Computed values

Calculations on GeSi4C (Cm) with r²SCAN yield a lattice constant a of 6.288 Å, a lattice constant b of 3.627 Å, a lattice constant c of 9.020 Å, a density of 3.180 g/cm³, a mean distance to the nearest neighbour of 2.144 Å and a mean distance from Ge to its 4 nearest neighbours of 2.314 Å.
With PET-OMat-S (machine-learned potential), we obtain for potassium iridium selenide (KIrSe$_{2}$) (R3m) a shear modulus (Hill average) of 30.72 GPa, a Young's modulus (Hill average) of 77.58 GPa, an elastic constant C11 of 125.0 GPa, an elastic constant C12 of 39.36 GPa, an elastic constant C13 of 28.08 GPa and an elastic constant C33 of 71.12 GPa.
Calculations on InAlBAs3 (P3m1) with PBEsol yield an elastic Debye temperature of 325.8 K.
Calculations on SrCoO6Br (P312) (+1% uniaxial strain along [0001]) with DD-RSH-CAM yield a calculated band gap of 4.69 eV.
Calculations on intermetallic TaNb$_{2}$Au$_{6}$ (R$\bar{3}$m) with OFR2 yield a volume of 16.9 Å³ per atom.
Calculations on Hg4S3Te (R3m) with vdW-DF2 yield a shear modulus (Hill average) of 9.34 GPa, a Young's modulus (Hill average) of 25.73 GPa, an elastic constant C11 of 51.43 GPa, an elastic constant C12 of 27.90 GPa, an elastic constant C13 of 24.54 GPa and an elastic constant C33 of 57.38 GPa.
With DD-r²SCANH, we obtain for potassium metaaluminate (Pna2$_{1}$) (on the lattice of AgAlO2) a calculated band gap of 8.50 eV.
Calculations on MoTiGeC$_{3}$ (P3m1) (-1.6% biaxial strain in the (0001) plane) with PBEsol yield a density of states within about 0.4 eV of the Fermi level of 0.198 states/eV per atom, an energy relative to the unstrained cell of 7.126 meV/atom and a mean in-plane stress, positive in tension of -5.533 GPa.
Calculations on Hf$_{2}$CO (P4/nmm) (on the lattice of Hf2CN) with GAM yield a density of states within about 0.2 eV of the Fermi level of 0.358 states/eV per atom.
With HSE06, we obtain for lanthanum scandium indium telluride (La$_{2}$ScIn$_{3}$Te$_{6}$) (Cm) (remark: doubtful) a mean electron mass of 0.50 electron masses.
With PET-OMAD-S (machine-learned potential), we obtain for LaLuP2 (R-3m) an energy of formation of -1.40 eV per atom.
With r²SCAN, we obtain for Sn2GeSi (P3m1) a lowest optical phonon at the zone centre (negative if imaginary) of 33.19 cm⁻¹.
Calculations on iron hemiboride (C2/m) with PBEsol yield an energy of formation of -0.33 eV per atom. In experiments on Fe2B (tetragonal, I4/mcm), the formation enthalpy is -71.2 kJ/mol.
With r²SCAN, we obtain for B$_{2}$PSb (R3m) (remark: doubtful: two programs disagree under PBEsol) a lattice thermal conductivity across the c axis at 300 K of 159.8 W/(m K).
With r²SCAN, we obtain for Nb$_{4}$SiC$_{2}$Sb (P$\bar{6}$m2) a calculated band gap of 0.00 eV.
With optB86b-vdW, we obtain for Sn$_{2}$ZrHfSe$_{4}$Te$_{4}$ (C2/m) a density of states within about 0.4 eV of the Fermi level of 0.216 states/eV per atom.
With PBEsol, we obtain for magnesium zirconium carbide (MgZr$_{2}$C) (R3m) a density of states within about 0.2 eV of the Fermi level of 0.690 states/eV per atom, a mean Fermi velocity of 2.934 10⁵ m/s, a shear modulus (Hill average) of 24.65 GPa, a Young's modulus (Hill average) of 67.84 GPa, an elastic constant C11 of 200.7 GPa and an elastic constant C12 of 73.92 GPa.
With AM05, we obtain for intermetallic MnIr$_{2}$Al$_{3}$ (P4/mmm) a density of states within about 0.2 eV of the Fermi level of 0.453 states/eV per atom, a spin polarisation near the Fermi level of -72.76 % and a largest spin moment on one atom of 1.587 μB.
Calculations on YTiB4 (P6/mmm) with HSE12 yield a volume of 10.0 Å³ per atom.
Calculations on intermetallic SrMgZnGa$_{2}$ (I$\bar{4}$m2) with PBEsol yield a lowest optical phonon at the zone centre (negative if imaginary) of 90.96 cm⁻¹.
Calculations on LaCo2Ge2 (I4/mmm) with PBEsol+DMFT yield a largest lasting moment of a d shell in the paramagnet of 0.266 μB, a largest instantaneous moment of a d shell of 1.434 μB and a mass enhancement of the quasiparticles of 1.393.
Calculations on Ge$_{3}$S$_{5}$Se (Cm) with HSE06+D3(BJ) yield a volume of 19.2 Å³ per atom.
Calculations on Sr2ZnCd3Sn2Si2 (C2) (on the lattice of Sr2ZnCd3Ge2Si2) with r²SCAN yield a density of states within about 0.2 eV of the Fermi level of 0.181 states/eV per atom.
With PET-OMat-S (machine-learned potential), we obtain for barium cadmium oxide (BaCdO$_{2}$) (P3$_{1}$21) an elastic constant C44 of 15.71 GPa, a Poisson's ratio (Hill average) of 0.388, a longitudinal speed of sound in a polycrystal of 3.973 km/s, a transverse speed of sound in a polycrystal of 1.699 km/s and an elastic Debye temperature of 208.7 K.
Calculations on CaLuZn (I4mm) with r²SCAN+SOC yield a density of states within about 0.2 eV of the Fermi level of 0.706 states/eV per atom and a mean Fermi velocity of 3.750 10⁵ m/s.
With PBEsol, we obtain for lithium zirconium ruthenium antimonide (LiZrRuSb) (F$\bar{4}$3m) an energy of formation of -0.65 eV per atom.
With PBEsol, we obtain for Ba2MnZn2As2O2 (I4/mmm) (-0.5% biaxial strain in the (001) plane) a density of states within about 0.2 eV of the Fermi level of 0.365 states/eV per atom, a spin polarisation near the Fermi level of -77.16 %, a largest spin moment on one atom of 3.748 μB, an energy relative to the unstrained cell of 0.209 meV/atom and a mean in-plane stress, positive in tension of -0.389 GPa.
With HSE06, we obtain for L12 Rh$_{3}$Ti (+3% uniaxial strain along [111], other dimensions held) a calculated band gap of 0.00 eV. In experiments on unstrained Rh3Ti (Pm-3m), the band gap is 0 eV (a metal, no gap).
Calculations on lead cadmium selenide (PbCdSe$_{2}$) (Pmc2$_{1}$) with PET-OMAD-S (machine-learned potential) yield a volume of 31.7 Å³ per atom.
Calculations on molybdenum ruthenium iridium oxide (MoRuIrO$_{6}$) (P3m1) (+1% biaxial strain in the (0001) plane) with PBEsol+DMFT yield a calculated band gap of 0.00 eV.
With HISS, we obtain for intermetallic Pd$_{6}$AgAu$_{3}$In$_{2}$ (Cm) a volume of 16.5 Å³ per atom.
With PBEsol, we obtain for intermetallic LuRuIrGa$_{2}$ (I$\bar{4}$m2) (on the lattice of LaRuIrGa2) a resistivity times mean free path, ρλ (along c) of 81.36 10⁻¹⁶ Ω m².